Calculated properties

r2SCAN gives Au at the Σ9 (221)[1-10] symmetric tilt grain boundary in fcc Cu (one solute atom per 0.77 nm²) (remark: only its sign was checked against measurements) a Rice-Wang change in the work of separation per solute atom (negative if embrittling) (solute at its most stable site on either fracture surface) of -0.45 eV and a change in the work of separation per area (solute at its most stable site on either fracture surface) of -0.09 J/m².

PBE0-D3(BJ) predicts that the gas-phase reaction CH2CHNH2 → CH2CH + NH2 (remark: not checked against measurements) has a reaction enthalpy at 298 K of 428.3 kJ/mol and a reaction entropy at 298 K and 1 bar of 163 J/(mol K).

optB88-vdW//rev-vdW-DF2 predicts that Ni(acac)2 adsorbed on Si-terminated NiSi2(111) (acac: acetylacetonate) (remark: the same calculation in rev-vdW-DF2 missed its lab check on binding energies) has a harmonic free energy of adsorption at 10 Pa (200 °C) of -0.55 eV, a harmonic free energy of adsorption at 10 Pa (300 °C) of -0.26 eV and a harmonic free energy of adsorption at 10 Pa (400 °C) of 0.03 eV.

harmonic transition-state theory on optB88-vdW//rev-vdW-DF2 predicts that the reaction Al(CH3)* → Al* + CH3* on Al/Sc-terminated Al3Sc(111) precovered with 13.8 Al per nm² (1.16 nm² cell) (remark: the same calculation in rev-vdW-DF2 missed its lab check on clean surfaces' barriers) has a log10 of the forward rate constant in s⁻¹ (200 °C) of 2.9, a log10 of the forward rate constant in s⁻¹ (300 °C) of 4.5, a log10 of the forward rate constant in s⁻¹ (400 °C) of 5.6 and a log10 of the backward rate constant in s⁻¹ (300 °C, per site at unit coverages) of 8.2.

r2SCAN predicts that an O atom (bonded to 1 In, 2 Ga and 1 Zn; to 2 In and 1 Ga without the defect; 2.57 Å from the defect) at an O vacancy holding one H (charge -1; as H on metal; the missing O was bonded to 2 In and 1 Ga; nearest metals Zn at 1.5 Å, In at 1.9 Å, Zn at 2.1 Å, Zn at 2.6 Å and Ga at 3.0 Å) in amorphous InGaZnO4 generated with a cooling rate of 270 K/ps (remark: not checked against measurements; a learned potential made the glass; metals trap two of the electrons, and in HSE06 such forms are almost never as stable as charge +1; includes a lasting rearrangement of the glass; without the cell's charged background, about 0.2 eV higher per unit of positive charge; with the core hole its sign may differ) has an initial-state O 1s binding-energy shift (relative to its element's mean in the defect-free film) of 0.29 eV and an initial-state O 1s binding-energy shift (relative to the same atom without the defect) of -0.02 eV.

PBEsol ΔSCF on r2SCAN+rVV10 geometries gives a Cl atom (in Cl3MoO; bonded to Mo, and to Ti of the surface) of reacted MoOCl4 (split into Cl3MoO (on O and Ti) and Cl (on Ti)) on clean anatase TiO2(101) surface (coverage 0.86 per nm²) (remark: its lab check passed, but had no case like this; other products may be lower) a core-level Cl 2p3/2 binding energy (from the vacuum level of the adsorbate-free surface, calibrated to one measured line) of 203.96 eV.

r2SCAN gives interstitial O atom in the vicinity of the SiO2/Si3N4 interface (5.5 Å into the amorphous SiO2 from interface 1, bonded to 2 Si at charge 0, bonded to 2 Si at charge -2) (remark: one site in one model; a metastable level in HSE06; not converged with the cell's size; its depth differs with its charge; the same calculation in HSE06 missed its lab check) a transition level above valence band of amorphous Si3N4 (-1/-2) of 0.93 eV.

rev-vdW-DF2 gives an ordered monolayer of the phosphonic acid C8H19O3P (R-PO(OH)2 → RPO3H* + ½ H2, R = octyl) on (110) face of bare molybdenum (3.58 molecules per nm², 1 per cell) (remark: not checked against measurements) a reaction energy per molecule (from the uncoated surface and the gas, negative if favourable) of -3.27 eV, a reaction energy per area (from the uncoated surface and the gas, negative if favourable) of -11.7 eV/nm² and a work function of the uncoated surface of 4.86 eV.